Simulation summary

Task: estimate the RPBE//r2SCAN+rVV10 result for the removal of one surface atom as AlCl3(g) on Al2O3 (amorphous, initially bare) after HCl adsorption to a surface coverage of 7.2 per square nanometer (1.11 nm² supercell) (remark: not checked against measurements; a rebuilt layer, which a real surface needn't reach; an upper bound; one patch of a glass that a learned potential made).
Answer: removal energy at the easiest site found, with any ligands taken from the surface 3.00 eV

Q: What does RPBE//r2SCAN+rVV10 give for the removal of one surface atom as CH4(g) on 4H polytype SiC(11-20), adsorbed H coverage 11.2 nm⁻² on the initially clean surface (1.07 nm² supercell) (remark: not checked against measurements; an upper bound)?
A: The removal energy at the easiest site found, with any ligands taken from the surface is 3.36 eV.

Q: What does HSE06//r2SCAN+rVV10 give for the removal of one surface atom as NH3(g) on rearranged model of NH2- and NH-bearing amorphous Si3N4 with HF adsorbed at an areal density of 3.4 nm⁻² (1.16 nm² supercell) (remark: not checked against measurements; a rebuilt layer, which a real surface needn't reach; an upper bound; one patch of a glass that a learned potential made; the starting surface has a lower form)?
A: The removal energy at the easiest site found, with any ligands taken from the surface is 1.39 eV.

Task: estimate the r2SCAN+rVV10 result for the removal of one surface atom as GeH2(g) on initially bare Si0.5Ge0.5(100)-p(2×2) with buckled dimers after adsorption of 8.2 H per nm² (1.23 nm² supercell) (remark: not checked against measurements; a rebuilt layer, which a real surface needn't reach; an upper bound; one random arrangement of the alloy).
Answer: removal energy at the easiest site found, with any ligands taken from the surface 4.14 eV

Q: What does HSE06//r2SCAN+rVV10 give for the removal of one surface atom as HfF4(g) on reconstructed fluorinated monoclinic HfO2(-111) surface bearing F, after adsorption of 4.6 HF/nm² (1.31 nm² supercell) (remark: not checked against measurements; a rebuilt layer, which a real surface needn't reach; an upper bound)?
A: The removal energy at the easiest site found, with any ligands taken from the surface is 1.42 eV.

Task: estimate the rev-vdW-DF2//r2SCAN+rVV10 result for the removal of one surface atom as TaF5(g) on F-covered cubic TaN(100) at a coverage of 20.8 F atoms/nm², starting from the clean surface (0.77 nm² supercell) (remark: not checked against measurements; a rebuilt layer, which a real surface needn't reach; an upper bound; r2SCAN+rVV10's magnetism here may be an artefact; the slab may be too thin; the starting surface has a lower form).
Answer: removal energy at the easiest site found, with any ligands taken from the surface 2.91 eV

Task: estimate the RPBE//r2SCAN+rVV10 result for the removal of one surface atom as GaBr(g) on Br-adsorbed GaAs(110) (θ = 4.4 Br/nm², initially adsorbate-free surface) (1.35 nm² supercell) (remark: not checked against measurements; a rebuilt layer, which a real surface needn't reach; an upper bound).
Answer: removal energy at the easiest site found, with any ligands taken from the surface 1.81 eV

Q: What does HSE06//r2SCAN+rVV10 give for the removal of one surface atom as PBr3(g) on previously adsorbate-free (110) face of InP loaded with 8.2 HBr per square nanometer (1.47 nm² supercell) (remark: not checked against measurements; a rebuilt layer, which a real surface needn't reach; an upper bound)?
A: The removal energy at the easiest site found, with any ligands taken from the surface is 4.59 eV.

Q: What does HSE06//r2SCAN+rVV10 give for the removal of one surface atom as GeCl4(g) on initially bare Ge(100), with buckled dimers (p(2×2)), after adsorbing 7.8 Cl per nm² (1.28 nm² cell) (remark: not checked against measurements; a rebuilt layer, which a real surface needn't reach; an upper bound)?
A: The removal energy at the easiest site found, with any ligands taken from the surface is 1.25 eV.

Task: estimate the r2SCAN+rVV10 result for the removal of one surface atom as GeF4(g) on initially bare rutile GeO2(110), after adsorbing 8.4 HF per nm² (1.07 nm² cell) (remark: not checked against measurements; an upper bound; sensitive to the slab's thickness).
Answer: removal energy at the easiest site found, with any ligands taken from the surface 3.33 eV

Q: What does r2SCAN+rVV10 give for the removal of one surface atom as H2O(g) on rearranged, fluorinated (10-10) surface of wurtzite ZnO with fluorine on it, after adsorbing 1.5 molecules of HF per square nanometer (1.34 nm² supercell) (remark: not checked against measurements; a rebuilt layer, which a real surface needn't reach; an upper bound)?
A: The removal energy at the easiest site found, with any ligands taken from the surface is 1.98 eV.

Q: What does r2SCAN+rVV10 give for the removal of one surface atom as NH3(g) on previously adsorbate-free (10-10) face of GaN loaded with 4.1 HBr per square nanometer (0.99 nm² supercell) (remark: not checked against measurements; an upper bound)?
A: The removal energy at the easiest site found, with any ligands taken from the surface is 6.08 eV.

Q: What does rev-vdW-DF2//r2SCAN+rVV10 give for the removal of one surface atom as SrBr2(g) on reconstructed hydroxylated tetragonal SrTiO3(001), SrO-terminated, with OH bridging two Sr and lattice OH, after replacing 6.6 OH per nm² by Br (1.21 nm² supercell) (remark: not checked against measurements; a rebuilt layer, which a real surface needn't reach; an upper bound)?
A: The removal energy at the easiest site found, with any ligands taken from the surface is 3.06 eV.

Q: What does r2SCAN+rVV10 give for the removal of one surface atom as CCl4(g) on Cl/diamond(100), coverage 15.8 Cl nm⁻², adsorbed on the clean 2×1 reconstruction with symmetric dimers (1.01 nm² supercell) (remark: not checked against measurements; a rebuilt layer, which a real surface needn't reach; an upper bound; r2SCAN+rVV10's magnetism here may be an artefact)?
A: The removal energy at the easiest site found, with any ligands taken from the surface is 5.42 eV.

Q: What does rev-vdW-DF2//r2SCAN+rVV10 give for the removal of one surface atom as SiF4(g) on initially bare α-quartz SiO2(0001), closed by siloxane bridges, after replacing 3.5 O per nm² by 2 F each (1.44 nm² cell) (remark: not checked against measurements; a rebuilt layer, which a real surface needn't reach; an upper bound)?
A: The removal energy at the easiest site found, with any ligands taken from the surface is 3.93 eV.

Q: What does r2SCAN+rVV10 give for the removal of one surface atom as H2O(g) on initially bare hexagonal La2O3(0001), after adsorbing 11.6 HF per nm² (1.20 nm² cell) (remark: not checked against measurements; a rebuilt layer, which a real surface needn't reach; an upper bound)?
A: The removal energy at the easiest site found, with any ligands taken from the surface is 1.06 eV.

Q: What does HSE06//r2SCAN+rVV10 give for the removal of one surface atom as H2O(g) on previously adsorbate-free (111) face of Cu2O loaded with 7.3 HCl per square nanometer (1.24 nm² supercell) (remark: not checked against measurements; a rebuilt layer, which a real surface needn't reach; an upper bound)?
A: The removal energy at the easiest site found, with any ligands taken from the surface is 0.95 eV.

Task: estimate the r2SCAN+rVV10 result for the removal of one surface atom as TaCl5(g) on restructured amorphous Ta2O5 surface bearing OH groups following uptake of 6.3 HCl per nm² (1.27 nm² supercell) (remark: not checked against measurements; a rebuilt layer, which a real surface needn't reach; an upper bound; one patch of a glass that a learned potential made; the starting surface has a lower form).
Answer: removal energy at the easiest site found, with any ligands taken from the surface 3.80 eV

Q: What does rev-vdW-DF2//r2SCAN+rVV10 give for the removal of one surface atom as SiBr(g) on Si(100)-(2×1) surface with every surface dimer terminated by one Br per atom (1.18 nm² supercell) (remark: not checked against measurements; an upper bound)?
A: The removal energy at the easiest site found, with any ligands taken from the surface is 5.69 eV.

Q: What does r2SCAN+rVV10 give for the removal of one surface atom as Ni(g) on initially clean NiSi(010) (Pnma setting, b the shortest axis) after adsorption of 7.1 N/nm² (1.13 nm² supercell) (remark: not checked against measurements; a rebuilt layer, which a real surface needn't reach; an upper bound; the starting surface has a lower form)?
A: The removal energy at the easiest site found, with any ligands taken from the surface is 6.56 eV.

Task: estimate the r2SCAN+rVV10 result for the removal of one surface atom as TiF4(g) on clean (001) surface of anatase TiO2 with 3.1 O nm⁻² exchanged for F at a ratio of 2 F per O (1.28 nm² supercell) (remark: not checked against measurements; an upper bound; the starting surface has a lower form).
Answer: removal energy at the easiest site found, with any ligands taken from the surface 5.20 eV

Q: What does r2SCAN+rVV10 give for the removal of one surface atom as ZrCl4(g) on initially bare ZrN(100), after replacing 4.8 N per nm² by 3 Cl each (0.84 nm² cell) (remark: not checked against measurements; a rebuilt layer, which a real surface needn't reach; an upper bound)?
A: The removal energy at the easiest site found, with any ligands taken from the surface is 2.39 eV.

Q: What does r2SCAN+rVV10 give for the removal of one surface atom as NbH(g) on H-adsorbed NbN(100) (θ = 7.7 H/nm², initially adsorbate-free surface) (0.78 nm² supercell) (remark: not checked against measurements; a rebuilt layer, which a real surface needn't reach; an upper bound)?
A: The removal energy at the easiest site found, with any ligands taken from the surface is 8.47 eV.

Task: estimate the RPBE//r2SCAN+rVV10 result for the removal of one surface atom as Ru(g) on initially unpassivated ruthenium (10-10) surface with sulfur adsorbed to an areal density of 17.4 atoms/nm² (0.92 nm² supercell) (remark: not checked against measurements; a rebuilt layer, which a real surface needn't reach; an upper bound; r2SCAN+rVV10's magnetism here may be an artefact).
Answer: removal energy at the easiest site found, with any ligands taken from the surface 6.14 eV